Simulation summary

[r²SCAN] a-GaZnO (Ga:Zn = 1:1), O atom (bonded to 2 Ga; 2.80 Å from the defect) at an O vacancy holding one H (charge -1; as H on metal; the missing O was bonded to 1 Ga and 3 Zn; nearest metals Ga at 1.5 Å, Zn at 1.7 Å, Zn at 1.8 Å, Zn at 2.0 Å and Ga at 3.3 Å) (remark: not checked against measurements; a learned potential made the glass; metals trap two of the electrons, and in HSE06 such forms are almost never as stable as charge +1; without the cell's charged background, about 0.2 eV higher per unit of positive charge; with the core hole its sign may differ): O 1s XPS binding energy shift (initial-state approximation) referenced to the mean of all O sites in the defect-free film = -0.77 eV, O 1s binding energy shift without final-state effects, relative to the same atom in the absence of the defect = -0.21 eV
[r²SCAN] low-density a-InGaZnO4 (ρ = 4.75 g/cm³), Ga atom (bonded to 5 O; 3.78 Å from the defect) at interstitial H (charge +1; as a hydroxyl; nearest metals Ga at 2.4 Å, In at 2.6 Å, Zn at 2.8 Å, Ga at 3.2 Å and Zn at 3.3 Å) (remark: not checked against measurements; a learned potential made the glass; without the cell's charged background, about 0.2 eV higher per unit of positive charge; with the core hole its sign may differ): Ga 1s XPS binding energy shift (initial-state approximation) referenced to the mean of all Ga sites in the defect-free film = -0.34 eV, Ga 1s binding energy shift without final-state effects, relative to the same atom in the absence of the defect = 0.12 eV
[r2SCAN+rVV10] Cu(100)-supported Mo6 cluster (remark: this method missed its lab check; reactions weren't searched for, so a lower one may exist): energy difference E(surface bonds broken) − E(lowest intact form) = -0.03 eV
[PBE0-D3(BJ)] gaseous Zn(SMe)2: Zn-S bond length (central atom to ligand) = 2.143 angstrom, q(Zn) of the central atom, IAO = 1.18 e, QTAIM charge on the central Zn = 0.84 e
[CCSD(T)//ωB97X-D3(BJ)] gas-phase ion-pair formation e⁻ + borazine → H5B3N3⁺ (SMILES [B]1NBNBN1) + H⁻ + e⁻ (remark: not checked against measurements): thermochemical threshold Eth(0 K) = 10.62 eV
[r2SCAN + T-matrix and Boltzmann transport] rock salt MgO, Li interstitial (Li_i), 1×10²⁰ cm⁻³ of defects in the +1 charge state, neglecting phonon-carrier scattering (remark: this method missed its lab check on dopants that give free carriers; the defect's scattering is probably a little low): drop in κ_lat at T = 300 K = 20 %, defect contribution to the thermal resistivity at 300 K = 4.8 m K/kW
[HSE06] corundum (Al2O3), Ni interstitial (Ni_i) (remark: a lower state may be missing; this method missed its lab check on levels): E_ZPL (hole capture, initial charge +1) = 4.51 eV, relaxation energy E_rel (hole capture, initial charge +1) = 1.53 eV, mean energy of the phonons coupled to hole capture by a centre of charge +1 = 84 meV, lower bound on the HR factor for hole capture at charge +1 = 18.3, classical activation energy for non-radiative capture of a hole by the defect with charge +1 = 1.44 eV, PL peak position for radiative hole capture by the +1 charge state = 2.97 eV
[PBEsol] bixbyite In2O3, S6 site of the In sublattice: radial distance R of the 6 nearest O atoms from In = 2.19 angstrom, radial force constant kr between In and each of its 6 nearest O neighbours = 4.2 eV/Å²
[ωB97X-D3(BJ)] gaseous InHMe2, name: hydridodimethylindium: charge on the In atom from Hirshfeld population analysis (HPA) = 0.56 e, Hirshfeld atomic charge of the terminal H on the In centre = -0.16 e, q_Hirshfeld per Me ligand = -0.20 e
[LAK on r2SCAN geometries] amorphous In-Ga-Zn oxide (In:Ga:Zn = 4:2:3), O atom (bonded to 2 In and 2 Ga; 3.05 Å from the defect) at an O vacancy holding two H (charge +2; as one H on metal and a hydroxyl; the missing O was bonded to 3 In and 1 Zn; nearest metals In at 2.0 Å, Zn at 2.1 Å, In at 2.3 Å, In at 2.7 Å and Ga at 3.1 Å) (remark: such values missed their lab check; a learned potential made the glass): ¹⁷O C_Q = -1.91 MHz
[G₀W₀@r2SCAN + r2SCAN relaxation energies] Cu2O (#224), W at the Cu position (WCu) (remark: spin-orbit coupling matters here, and is left out; less sure for a partly filled d or f shell; a charge may not be stable; a doubtful quasiparticle; not converged with the cell's size; not checked against measurements): (0/-) CTL above the VBM = 1.13 eV
[PBE0-D3(BJ)//ωB97X-D3(BJ)] the gas-phase dissociative ionization e⁻ + Hacac → CH3CCHC(O)CH3⁺ + OH + 2 e⁻, parent molecule: acetylacetone (enol): thermochemical threshold Eth(0 K) = 12.61 eV